Simulation summary

[r2SCAN+rVV10] Bi2 S1 Te2 [#160]: energy of formation = -0.3 eV per atom